B2 CoFe in Pm-3m, -3% uniaxial strain along [110] / DFT (r2SCAN) / magnetization M: 2.40 Bohr magnetons per atom [experiment: unstrained CoFe (Pm-3m): saturation moment per atom 2.4 μB (nearly complete atomic order)]